Simulation summary

decomposition of adsorbed Si₂H₆ to adsorbed SiH₃SiH₂ and adsorbed H on silicon-terminated C54 TiSi₂(111) with 10.3 preadsorbed chlorine atoms per square nanometer, 1.36 nm² of surface per periodic cell; optB88-vdW//rev-vdW-DF2 (remark: the same calculation in rev-vdW-DF2 missed its lab check on clean surfaces' barriers; the layer has a lower arrangement that the search missed; the barrier may be too high, as the path starts above the reactants' lowest state; the surface itself rearranges; counts from the reactant's rearranged layer; the top may be too high, as its layer is in a higher form than the reactant's; may include a further rebuilding of the surface; it binds differently on the clean surface); transition-state destabilisation relative to the clean surface, both energies referenced to the gas (positive = less stable) 1.72 eV
clean (1̄11) face of HfO₂ in the monoclinic phase, surface O atom (bonded to 2 Hf, and to C of the adsorbate; level with the adsorbate-free surface's top heavy atom) beside intact adsorbed acetic acid, 0.76 nm⁻² coverage; r2SCAN ΔSCF on r2SCAN+rVV10 geometries (remark: its lab check passed, but had no case like this; at best metastable, as a reacted form is lower); O 1s XPS binding energy referred to the vacuum level of the surface before adsorption and calibrated to a single measured peak 536.60 eV; O 1s binding energy shift relative to the substrate peak 1.12 eV; ΔBE_initial(O 1s) vs. substrate peak 0.33 eV; ΔBE_final(O 1s) vs. substrate peak 0.79 eV
β-Si3N4(0001) with 6.0 NH2 and 6.0 NH per nm², band of the wag of NH2 bonded to Si (3 modes per cell), 1.5 nm² cell; rev-vdW-DF2 (remark: such values missed their lab check in r2SCAN+rVV10; less sure, as it couples to atoms that were held); mean harmonic wavenumber weighted by IR intensity 539 1/cm
amorphous phase of HfSiO₄, reaction Si-O + H2O → Si-OH + H-O of one molecule with one Si-O bond, at one 1.61 Å bond picked as typical, with the attacked Si bonded to 4 O, and the leaving O to 1 Si and 2 Hf at angles of 96° and 159° to the bond, before the molecule comes; r2SCAN+rVV10 (remark: a learned potential made the glass); q_Bader(attacked Si) 3.23 e; net atomic charge of the leaving O from Bader analysis -1.50 e
W (tungsten) (Im3̄m, #229), unsupported nanowire of diameter 0.43 nm with its axis along [110], made, 4 atoms/cell; DFT-r2SCAN; average relaxation-induced bond strain with respect to the ideal as-cut geometry -9.0 %; maximum transverse internuclear separation d_max in the wire 2.2 Å
polar orthorhombic (Pca21) Hf0.5Zr0.5O2 with Sn on 18.8% of the cation sites, stress-free, one quasi-random Hf13Zr13Sn6O64 cell, uniform polarization reversal with oxygen crossing the cation planes, through Pbcm; HSE06 on r2SCAN+rVV10 geometries (remark: not checked against measurements); polarisation switching barrier 182.7 meV per formula unit
amorphous ZrO2 between TiN(001) electrodes with 5.2 more O per nm², O atom (bonded to 1 Ti at 1.87 Å and 2 Zr at 2.14 to 2.25 Å; 2.0 Å into the amorphous ZrO2 from the electrode's outer plane) in a stack; PBEsol ΔSCF on r2SCAN geometries (remark: atoms' shifts narrowly missed their lab check; one small model of the interface; the shift's zero is unsure by a few tenths of an eV); oxygen 1s binding energy minus its average over the amorphous ZrO₂ region 3 to 5.5 Å away from the metal 0.06 eV; initial-state part of the O 1s XPS chemical shift, measured from the mean peak position 3–5.5 Å away from the metal in the amorphous ZrO₂ 0.42 eV; core-hole screening contribution to the O 1s shift with respect to the average line in the amorphous ZrO₂ between 3 and 5.5 Å from the metal -0.36 eV
wurtzite AlN:Zn (6.25% of cation sites) with compensating N vacancies (2.08% of N sites), stress-free, single Al₄₅Zn₃N₄₇ special quasirandom structure, collective polarization reversal through the hexagonal-BN-like intermediate; DFT (LDA) (remark: the same calculation in r2SCAN+rVV10 missed its lab check; real films switch at far lower fields); Ec,int from the path's maximum slope, forward direction 25.5 MV/cm; backward-switching intrinsic Ec, from the steepest gradient of the energy–polarization path 25.3 MV/cm
isolated neutral Mn–Ge atom pair, lowest electronic state found, head-on collision, vs. center-of-mass energy; scalar-relativistic CCSD(T) (remark: not checked against measurements; less sure, as one determinant describes the pair poorly); closest-approach distance at 100 eV 1.003 Å
gas-phase dissociative ionization e⁻ + HfCp2(OH)2 → HfCp(OH)2⁺ + Cp + 2 e⁻; B2GP-PLYP-D3(BJ)//ωB97X-D3(BJ) (remark: not checked against measurements); minimum energy thermochemically required for the reaction at 0 K 9.67 eV
the gas-phase silylation RhCl(PF3)2 + SiH4 → Rh(SiH3)(PF3)2 + HCl; transition-state theory with Eckart tunneling on r2SCAN-D4//ωB97X-D3(BJ) (remark: not checked against measurements); log10 k at 100 °C (high-pressure limit, k in cm³ molecule⁻¹ s⁻¹) -15.8; log10 k at 200 °C (high-pressure limit, k in cm³ molecule⁻¹ s⁻¹) -14.3; log10 k at 300 °C (high-pressure limit, k in cm³ molecule⁻¹ s⁻¹) -13.6; log10 k at 400 °C (high-pressure limit, k in cm³ molecule⁻¹ s⁻¹) -13.3
Cl adatom on free-standing monolayer SnS (puckered); r2SCAN+rVV10; stable charge state at midgap Fermi level -1 e
the reaction Rh(MeCp)* → Rh* + (MeCp)* on Rh(211); optB88-vdW//rev-vdW-DF2 (remark: the same calculation in rev-vdW-DF2 missed its lab check); energy barrier for the surface reaction from the adsorbed initial state 0.47 eV
decomposition of chemisorbed or physisorbed CH₂N to surface-bound CH₂ and N on Co/Si-terminated CoSi(100); harmonic transition-state theory on rev-vdW-DF2 (remark: this method missed its lab check on barriers); log10 of the rate constant of the forward reaction in s⁻¹ at 200 °C -1.2; log10 of the rate constant of the forward reaction in s⁻¹ at 300 °C 1.3; log10 of the rate constant of the forward reaction in s⁻¹ at 400 °C 3.1; log10 of the reverse reaction rate per site in s⁻¹ at unit coverages and 300 °C 4.3
gaseous PhCHO, name: benzaldehyde; ωB97M-V//ωB97X-D3(BJ); vertical ionization potential 9.61 eV; IE_ad 9.37 eV; EA_adiab 0.36 eV
gas-phase dissociation SiH3(iBu) → SiH2(iBu) + H; B2GP-PLYP-D3(BJ)//ωB97X-D3(BJ) (remark: not checked against measurements); energy required to break the bond at T = 0 K 3.83 eV
amorphous SiO2 with 4.1 OH per nm², reaction [C2H3O2]* + Ru(dmpd)2 → dmpd* + [C2H3O2]Ru(dmpd) (Ru(dmpd)2 = bis(2,4-dimethylpentadienyl)ruthenium) at a full inhibitor layer of acetic acid (bound by AcOH + OH* → C2H3O2* + H2O; 3.4 per nm²), less one molecule per cell,, 1.45 nm² cell, gas at 10 Pa; transition-state theory on rev-vdW-DF2//r2SCAN+rVV10 (remark: not checked against measurements; a higher saddle may lie on the way; a lower path may exist; from a constrained structure, not a true saddle; one patch of a glass that a learned potential made; the slab has a lower form; with estimated vibrations); log10(k/s⁻¹) from the adsorbed state at 250 °C -26.0
BCl₃/hydroxylated bixbyite In₂O₃(111), bridging OH density 3.4 nm⁻², associative (non-dissociative) adsorption at 0.56 nm⁻²; r2SCAN+rVV10; q_ads (Bader, net) 0.02 e; vacuum level shift ΔE_vac due to adsorption 0.75 eV
zinc-blende gallium antimonide, Sn-for-Sb substitution; DFT-HSE06 (remark: not checked against measurements); maximum stable charge state 0.00 e; lowest stable net charge -1 e
Ga₈Cu₃Lu₃ (Immm, #71), cell setting with a < b < c; DFT-r2SCAN; unit-cell edge length a 4.148 Å; b-axis lattice constant 9.331 Å; c-axis length 12.054 Å
AlPd (P2₁3, #198), (201) slab, outer planes as cut: Al/Pd/Pd/Pd at depths of 0.0/0.2/0.4/0.8 Å; RPBE//rev-vdW-DF2 (remark: not checked against measurements); surface energy σ (at mid-range chemical potentials) 1.63 J m-2
Si DB backed by three O atoms near the Si(110)/SiO₂ interface, 4.3 Å into the amorphous SiO2 from interface 2, total charge 0, reaction: Si• + H2 → Si-H + H; HISS (remark: one path at one site in one model; the reactants have a lower arrangement; the same calculation in HSE06 missed its lab check); ETS − EIS 0.24 eV
gaseous Zn(NMe2)⁺, triplet, cation of: (dimethylamido)zinc; ωB97X-D3(BJ); ZPE 2.179 eV
NF3 adsorbed on hydroxylated wurtzite ZnO(10-10), with 3.0 terminal OH, 3.0 bridging OH and 3.0 H2O per nm², coverage 0.75 per nm², reacted: split into NO (with O from the surface, unbound), 2 × F (unbound) and F (on Zn), 3 F-N bonds opened; RPBE-D3//r2SCAN+rVV10 (remark: not checked against measurements; other products may be lower); adsorption energy of the reacted state relative to the gas-phase molecule (negative if exothermic) -3.65 eV